First-principles data

| Crystal | Space group | System | Functional | Result |
|---|---|---|---|---|
| Ge3Si7Sn4 | R3m | - | PBEsol | volume 24 Å³ per atom |
| MgTe3 | P-421m | (001)-plane biaxial strain: -3%, cell clamped out of plane | PET-MAD-S 1.6 (machine-learned potential) | lowest optical phonon at the zone centre (negative if imaginary) 15.98 cm⁻¹ |
| ScAgSe2 | P212121 | - | PBEsol | calculated smallest direct gap 0.557 eV |
| GeHfSi3Ti | C2 | - | PBEsol | lattice constant a 4.938 Å; lattice constant b 8.442 Å; lattice constant c 5.022 Å; density 6.977 g/cm³; mean distance to the nearest neighbour 2.596 Å; β of the conventional cell 119.4 ° |